Simulation summary

Crystal	Symmetry	Functional	Result
Ti3P	I-4	r²SCAN	interband ε2 (0.5 eV) 81; interband ε2 (0.75 eV) 54; interband ε2 (1 eV) 39; interband ε2 (1.25 eV) 36; interband ε2 (1.5 eV) 30; interband ε2 (2 eV) 21
CaRhIrGa$_{2}$	I$\bar{4}$m2	r²SCAN	interband ε2 (3 eV) 11; interband ε2 (5 eV) 6.0
Th2RuB10	Pbam	r²SCAN	interband ε2 (3 eV) 11; interband ε2 (5 eV) 10
Hf$_{3}$MnIr$_{2}$	P4/mmm	r²SCAN	interband ε2 (3 eV) 18; interband ε2 (5 eV) 13
La2MnCuN	P4/mmm	r²SCAN	interband ε2 (0.5 eV) 28; interband ε2 (0.75 eV) 37; interband ε2 (1 eV) 33; interband ε2 (1.25 eV) 17; interband ε2 (1.5 eV) 14; interband ε2 (2 eV) 14
La$_{2}$PS	P4/mmm	r2SCAN+rVV10	interband ε2 (0.5 eV) 7.1; interband ε2 (0.75 eV) 2.9; interband ε2 (1 eV) 1.0; interband ε2 (1.25 eV) 0.59; interband ε2 (1.5 eV) 0.71; interband ε2 (2 eV) 2.8
Cu$_{5}$Au$_{6}$Ga	Immm	r²SCAN	interband ε2 (0.5 eV) 60; interband ε2 (0.75 eV) 33; interband ε2 (1 eV) 13; interband ε2 (1.25 eV) 6.5; interband ε2 (1.5 eV) 3.9; interband ε2 (2 eV) 4.7
FeCoRhPt	I$\bar{4}$m2	r²SCAN	interband ε2 (3 eV) 18; interband ε2 (5 eV) 6.4
La$_{4}$AuAsSe$_{2}$	P2/m	r2SCAN+rVV10	interband ε2 (3 eV) 5.8; interband ε2 (5 eV) 6.9
Mg$_{7}$Rh$_{3}$	C2/m	r²SCAN	interband ε2 (3 eV) 12; interband ε2 (5 eV) 3.9
Ca$_{2}$Ni$_{3}$Ge$_{5}$	Ibam	r²SCAN	interband ε2 (3 eV) 12; interband ε2 (5 eV) 9.1
MgGaSn4	P21/c	r²SCAN	interband ε2 (3 eV) 9.8; interband ε2 (5 eV) 2.4
Rh$_{5}$Ge$_{2}$Si	Pbam	r²SCAN	interband ε2 (0.5 eV) 60; interband ε2 (0.75 eV) 39; interband ε2 (1 eV) 34; interband ε2 (1.25 eV) 32; interband ε2 (1.5 eV) 28; interband ε2 (2 eV) 27
GdTc$_{2}$P$_{2}$	I4/mmm	r²SCAN	interband ε2 (3 eV) 13; interband ε2 (5 eV) 9.9
NbV$_{5}$C$_{3}$	C2/m	r²SCAN	interband ε2 (0.5 eV) 62; interband ε2 (0.75 eV) 40; interband ε2 (1 eV) 35; interband ε2 (1.25 eV) 32; interband ε2 (1.5 eV) 27; interband ε2 (2 eV) 22
Eu2ZnP2	Cmc21	r²SCAN	interband ε2 (3 eV) 9.4; interband ε2 (5 eV) 10
Na$_{3}$PoS$_{2}$	Ibam	r2SCAN+rVV10	interband ε2 (3 eV) 1.4; interband ε2 (5 eV) 2.4
TiPtSi	Pnma	r²SCAN	interband ε2 (3 eV) 14; interband ε2 (5 eV) 11
LaCu$_{3}$Au$_{2}$	P6/mmm	r²SCAN	interband ε2 (0.5 eV) 60; interband ε2 (0.75 eV) 47; interband ε2 (1 eV) 27; interband ε2 (1.25 eV) 17; interband ε2 (1.5 eV) 12; interband ε2 (2 eV) 9.1
Y$_{3}$Cu$_{4}$Si$_{2}$	P$\bar{6}$2m	r²SCAN	interband ε2 (3 eV) 13; interband ε2 (5 eV) 7.2
FeZn	Pmma	r²SCAN	interband ε2 (0.5 eV) 66; interband ε2 (0.75 eV) 46; interband ε2 (1 eV) 31; interband ε2 (1.25 eV) 23; interband ε2 (1.5 eV) 22; interband ε2 (2 eV) 26
InGaBi	I4mm	r2SCAN+rVV10	interband ε2 (3 eV) 9.5; interband ε2 (5 eV) 2.2
RuPt$_{2}$	I4/mmm	r²SCAN	interband ε2 (0.5 eV) 178; interband ε2 (0.75 eV) 117; interband ε2 (1 eV) 80; interband ε2 (1.25 eV) 57; interband ε2 (1.5 eV) 45; interband ε2 (2 eV) 29
Y$_{2}$Zn$_{3}$Ga$_{2}$	C2/m	r²SCAN	interband ε2 (0.5 eV) 51; interband ε2 (0.75 eV) 33; interband ε2 (1 eV) 26; interband ε2 (1.25 eV) 24; interband ε2 (1.5 eV) 24; interband ε2 (2 eV) 20